gaseous PdOBr, name: bromooxopalladium | ωB97M-V//ωB97X-D3(BJ) (remark: spin-contaminated) | Br 4p contribution to the orbital from which the electron is removed in vertical ionisation 92 % | Pd 4d contribution to the orbital from which the electron is removed in vertical ionisation 6 % | root-mean-square orbital radius r_rms of the electron removed by vertical ionization 1.4 Å
third transition state in the aqueous cleavage of the Si-Ge bond of Si(GeH3)2(OH)-GeH3 (a cluster model of SiGe) by F⁻, 3 further explicit waters, etchant at 1 mol/L, associative path; at this point: H transfer | ωB97M-V/SMD//B3LYP-D4 | intrinsic atomic orbital (IAO) charge on the Si center 1.17 e | IAO-derived partial atomic charge on the Ge being displaced -0.14 e
the gas-phase dissociation RuI(CO)3 → Ru(CO)3 + I | CCSD(T)//ωB97X-D3(BJ) (remark: not checked against measurements) | bond dissociation energy at 0 K 2.41 eV
the reaction BHN(C(CH3)(NCH3))(CH3)* → BN(C(CH3)(NCH3))(CH3)* + H* on Ir(111) | rev-vdW-DF2 (remark: not checked against measurements) | reaction energy relative to isolated adsorbed species, without coadsorbate interactions -0.63 eV
low-density a-InGaZnO4 (ρ = 4.75 g/cm³), In atom (neighbours O at 2.02, 2.06, 2.06 and 2.11 Å; nearest metal Zn at 3.26 Å; 4.72 Å from the defect) at an O vacancy holding one H (charge 0; as H on metal; the missing O was bonded to 2 In and 1 Ga; nearest metals Ga at 1.8 Å, In at 2.2 Å, In at 2.4 Å, Ga at 3.3 Å and Zn at 3.3 Å) | r2SCAN (remark: not checked against measurements; a learned potential made the glass; it may ionize in a larger cell; this method's Ga and In couplings were 30 to 70% too small in two measured radicals; the isotropic part lacks core polarization; this form is never the stable one in HSE06) | Fermi contact term for ¹¹⁵In 245 MHz | principal ¹¹⁵In hyperfine coupling constant of least magnitude 241 MHz | ¹¹⁵In HFCC (intermediate-magnitude principal component) 241 MHz | principal value of A(¹¹⁵In) with the largest magnitude 253 MHz
CsCl-type CaTl, r2SCAN structure | PBEsol | average Fermi velocity 9.68 ×10⁵ m/s
HF adsorbed on bare β-Si3N4(0001), coverage 0.67 per nm², reacted: split into F (on Si) and H (on N), 1 F-H bond opened | r2SCAN+rVV10 (remark: the surface is metastable, as it has a lower form) | Bader charge of the adsorbate, summed over its original atoms -0.46 e | vacuum-level change caused by the adsorbate -0.01 eV
ZB InP, aluminum in an interstitial position, charge +3, no free-carrier scattering, 1e20 defects/cm³ | r2SCAN + T-matrix and Boltzmann transport (remark: this method missed its lab check on dopants that give free carriers; the defect's scattering is probably a little low) | lattice contribution to the thermal conductivity at 200 K 33.0 W/mK | lattice contribution to the thermal conductivity at 400 K 18.2 W/mK | lattice contribution to the thermal conductivity at 600 K 12.8 W/mK
a-Si2N2O, reaction Si-N + HBr → Si-Br + H-N of one molecule with one Si-N bond, at one 1.72 Å bond picked for a low transition state, with the attacked Si bonded to 1 O and 3 N, and the leaving N to 3 Si at angles of 87° and 122° to the bond, at the transition state | r2SCAN+rVV10 (remark: a learned potential made the glass; the highest of 2 saddles; the attacked bond doesn't fully break) | imaginary frequency ν‡ with the rest of the glass network frozen 179 cm-1 | separation between the Si under attack and the departing N 1.75 Å | Si···Br separation of the attacked centre and the guest molecule's Br 3.27 Å | distance between the attacking molecule's bromine and the transferring hydrogen 1.58 Å | distance between the leaving-group nitrogen and the transferring hydrogen 1.50 Å
AlN(0001) with 75% OH and 25% H2O on the top-layer Al sites, surface O atom (bonded to H and Al; accepting an H bond from O; level with the surface's top heavy atom; one of 9 alike) | r2SCAN ΔSCF on r2SCAN+rVV10 geometries (remark: its lab check passed, but had no case like this; the slab has an unscreened polarization field; the surface is metastable, as it has a lower form) | O 1s XPS binding energy on the vacuum scale with single-line experimental calibration 536.32 eV
displacement of 2 H2O from [Sn(H2O)5]²⁺(aq) by C6H5N3(aq) to form [Sn(C6H5N3)(H2O)3]²⁺(aq), ligand, in any protonation state: benzotriazole | ωB97M-V/C-PCM//B3LYP-D4 with no outer waters (remark: the same calculation in ωB97M-V/SMD missed its lab check) | lg K for complex formation at 25 °C -0.6
otherwise H-saturated Si(001)(2×1) containing SB steps without rebonding, reaction AsH2* + H* → AsH* + H2(g) (elimination from an adsorbed fragment; the group's H leaves with the other site's H, and its As atom bonds to that site) at two neighbouring atoms of a step's edge (Si-AsH2 and Si-H), 4.73 nm² cell | rev-vdW-DF2//r2SCAN+rVV10 (remark: not checked against measurements) | E_rxn to fully separated products 0.78 eV | reaction energy to the adsorbed products, before desorption 0.71 eV | energy of desorption of the gaseous product 0.07 eV
substitutional Ce on the Al site at the 180° domain wall lying in the (10-10) plane of wurtzite AlN, the zigzag inversion boundary IDB*, charge +1, one defect per 93 Å² of wall | r2SCAN+rVV10 | shortest bond distance around Ce at the energetically preferred domain-wall site 2.14 Å | Bader atomic charge of Ce in the minimum-energy configuration at the domain wall 2.03 e | d_min(Ce) in the preferred domain 2.15 Å | net Bader charge of Ce in the lower-energy domain 2.02 e
neutral hydrolysis of the Si–O bond in the Al silicate model cluster Si(OH)3-OAl(OH)2(H2O) in water, 3 further explicit waters, in pure water, associative path | ωB97M-V/SMD//B3LYP-D4 (remark: this method missed its lab check; includes the metal's uptake of water; the metal may hold too few waters; forms with a further bridge, which can be much lower, were left out) | G(reactant complex) − G(separated reactants) at 25 °C -17.5 kJ/mol | first transition-state free energy with respect to infinitely separated reactants (silicon–oxygen bond formation and hydrogen transfer, 25 °C) 53.3 kJ/mol | Gibbs energy change from the separated reactants to the first intermediate (adduct) at 25 °C 50.8 kJ/mol | relative Gibbs energy of TS2 (2 H transfers, 25 °C, separated reactants = 0) 65.8 kJ/mol | Gibbs free energy change from the separated reactants to the second intermediate, an adduct, at 25 °C 43.8 kJ/mol | relative Gibbs energy of TS3 (Si-O scission, 25 °C, separated reactants = 0) 46.8 kJ/mol
the reaction BO* → B* + O* on Al/Ir-terminated IrAl(110) | harmonic transition-state theory on r2SCAN+rVV10//rev-vdW-DF2 (remark: the same calculation in rev-vdW-DF2 missed its lab check on barriers) | log10 of the rate constant of the forward reaction in s⁻¹ at 200 °C -6.5 | log10 of the rate constant of the forward reaction in s⁻¹ at 300 °C -3.1 | log10 of the rate constant of the forward reaction in s⁻¹ at 400 °C -0.8 | log10 of the reverse rate constant in s⁻¹ at 300 °C, per site at unit coverages 4.7
W at the symmetric Σ11 (113)[1-10] tilt GB in face-centered cubic Cu, substituting for Cu, 4.72 solute atoms per nm² | LAK + Landauer transport (remark: the same calculation in r2SCAN missed its lab check on pure metals' clean boundaries; may not be converged) | change in specific resistance relative to the clean grain boundary 1.15 fΩ m² | areal resistance 1.22 fΩ m² | average electron reflection coefficient 58.0 % | areal Landauer conductance 0.4762 ×10¹⁵ S/m²
clean TiN (100) facet, reaction Ru(EtCp)2 → C14H17Ru* + H* (by C-H scission, with the H going to the surface's N; Ru(EtCp)2 = bis(ethylcyclopentadienyl)ruthenium), 1.16 nm² cell | optB88-vdW//r2SCAN+rVV10 (remark: r2SCAN+rVV10 missed its lab check on barriers; crowded by its periodic images) | transition-state energy relative to the separated reactants -0.03 eV
monoclinic HfO2(-111) hydroxylated to 2.3 bridged and 2.3 terminal OH groups/nm², O atom (in C8H11O2Si; bonded to C and Si, and to Hf of the surface; one of 2 alike) of the adsorbed product of the step O-H* + SiPh(OMe)3 → O-SiPh(OMe)2* + MeOH, coverage 0.76 per nm² | r2SCAN+rVV10 (remark: the product may have lower forms) | d(O–C) 1.44 Å | d(O–Si) 1.77 Å | d(O–Hf_surf) 2.21 Å | height above the topmost non-hydrogen atom of the adsorbate-free surface 0.3 Å
gas-phase reaction Mo(OMe)6 + NH3 → Mo(NH2)(OMe)5 + MeOH | r2SCAN-D4//PBE0-D3(BJ) (remark: not checked against measurements) | ΔH(298 K) of reaction 52.5 kJ/mol
(Sc, F) co-doped anatase TiO2 (1 Sc_Ti + 1 F_O in 8 f.u.), lowest arrangement found, stress-free, space group Cmm2, the ideal anatase cell's axes a ≤ b | LDA (remark: not checked against measurements) | lattice constant a 3.765 Å | b lattice parameter 3.775 Å | cell parameter along the c axis 9.592 Å | volume per f.u. 34.08 Å3
C (space group Fd-3m), silver substitutional | DD-RSH-CAM (remark: less sure for a partly filled d or f shell) | (2+/+) charge transition level above the VBM 0.58 eV | (2+/+) charge transition level below the CBM 4.98 eV | (+/0) charge transition level above the VBM 1.60 eV | donor ionization energy (+/0) 3.96 eV | acceptor ionization energy (0/−) 3.58 eV | (0/−) charge transition level below the CBM 1.98 eV
ferroelectric Pca2_1 Hf0.5Zr0.5O2(001) film sandwiched between N-terminated VN(111) electrodes under short-circuit conditions, 8 cation planes thick, ordered alloy, rock-salt VN strained to fit the film, abrupt single-domain model, polarization counted from cubic fluorite, planes counted from the interface that the polarization points away from | r2SCAN+rVV10 (remark: not checked against measurements; an electrode reconstructed) | average Bader charge of the cations in cation plane 7 2.66 e | average Bader charge of the cations in cation plane 8 2.58 e
ring-opening step cyclo[C(C)CCHCHCH]* → CCHCHCHCC* on Al/Sc-terminated Al3Sc(111) | optB88-vdW//rev-vdW-DF2 (remark: not checked against measurements) | reaction energy relative to isolated adsorbed species, without coadsorbate interactions 0.46 eV
In-Ga-Zn oxide (amorphous, 2:2:1 metal atomic ratio), Ga atom (bonded to 4 O; 3.17 Å from the defect) at interstitial H (charge -1; as H on metal; nearest metals Ga at 1.7 Å, Zn at 1.8 Å, Zn at 2.7 Å, Ga at 3.0 Å and Ga at 3.1 Å) | LAK on r2SCAN geometries (remark: such values missed their lab check; a learned potential made the glass; usually not the lowest form at this charge) | ⁷¹Ga quadrupole coupling constant (C_Q) -14.8 MHz